## β-Ga2O3 (C2/m) with Ta on 8.33% of the Ga sites (3.2×10²¹ cm⁻³), periodic array of neutral dopants, site beside 6 O, at the undoped r2SCAN lattice, no spin-orbit coupling
HSE06 on r²SCAN geometries results
remark: this method missed its lab check; dopant states pin the Fermi level, so the carrier count is an estimate
rigid-band blue shift of the absorption edge of the undoped host at the same electron density: 1.573 eV
rigid-band electron optical effective mass of the undoped host at equal carrier density: 0.498 mₑ
ħω_p (unscreened, undoped host in the RBA, equal electron density): 2.37 eV

## monoclinic β-Ga$_{2}$O$_{3}$ (C2/m) with 8.33% of the Ga atoms replaced by Si (3.2×10²¹ cm⁻³), periodically repeated neutral dopants, site with 4 O neighbors, r2SCAN lattice constants of the pristine host, no SOC
LAK on r²SCAN geometries results
remark: the same calculation in HSE06 missed its lab check
rigid-band blue shift of the absorption edge of the undoped host at the same electron density: 1.893 eV
rigid-band electron optical effective mass of the undoped host at equal carrier density: 0.587 mₑ
ħω_p (unscreened, undoped host in the RBA, equal electron density): 2.73 eV